Calculated properties

When a germanium-for-carbon substitution in 4H-carborundum [P6₃mc] (4H polytype, hexagonal (h) C site, charge +1, 1 unpaired electron) is calculated with hybrid DFT (HSE06) (remark: rough, as its electronic state depends on the k-points; the force constants are rough), the spring constant for stretching between germanium and the closest silicon atom is 17.4 eV/Å², the k_stretch(Ge–Si) for the 2nd closest Si atom to Ge is 13.8 eV/Å² and the Ge–Si bond-stretching force constant k (3rd–4th closest Si atoms) is 12.7 eV/Å².